GaMn2Ta [P4/mmm] (+2.4% equibiaxial strain in (001)) was studied in rMS-RPBEl, where its theoretical band gap equals 0.00 eV.
C12H11Cl3CoN6 [P-1] (pressurized to 1 GPa) was studied in SCAN0, where its theoretical band gap equals 4.73 eV.
Within PBEsol, VNb3As4Te4 [C2] is found to have a theoretical band gap of 0.00 eV.
Within r²SCAN, Mg3AlN3 [P63/mmc] is found to have a theoretical band gap of 0.00 eV.
Within rMS-RPBEl, CdIr7 [Fm-3m] (constrained to the Ir7Ga lattice) is found to have a theoretical band gap of 0.00 eV.
AlHfZr4N6 [C2/m] (-1% equibiaxial strain in (001)) was studied in r2SCAN+SOC, where its theoretical band gap equals 0.00 eV.
SnU [I4_1/amd] was studied in PBEsol, where its theoretical band gap equals 0.00 eV.
Within LDA, VBr3 [C2/m] (magnetic ordering: ferromagnetic) is found to have a theoretical band gap of 0.00 eV.